Simulation summary

[DFT (PBE)] Nb7MoN8 (Pmm2), -1.6% biaxial strain in the (010) plane: average volume per atom = 10 Å^3/atom
[DFT (PBE)] Fe3AlO6 (No. 146), +1.6% uniaxial strain along [0001], other dimensions held (remark: doubtful): effective mass of electrons = 3.81 m₀
[DFT (r2SCAN)] ZrSn2PtSe8 (No. 12): shortest Pt–X distance (X in the first shell) = 2.519 Å, longest Pt–neighbour distance in the first coordination sphere = 2.555 Å
[DFT (PBEsol)] Ag2NiAl (No. 156), at 2.5 GPa: average volume per atom = 14 Å^3/atom